underdense amorphous InGaZnO4 of density 5.53 g/cm³, O atom (bonded to 2 Ga and 1 Zn at 1.87 to 1.97 Å), quenched sample no. 3, free of defects
functional: r²SCAN
remark: such values missed their lab check; a learned potential made the glass
electric quadrupole coupling constant C_Q of the O-17 nucleus: 4.83 MHz
electric-field-gradient (EFG) asymmetry η: 0.35